First-principles data

Crystal & Symmetry & Functional & Magnetic moment [μ_B/atom] \\
\hline
CoFe$_2$ & I4/mmm, no. 139 & r²SCAN & 2.48 \\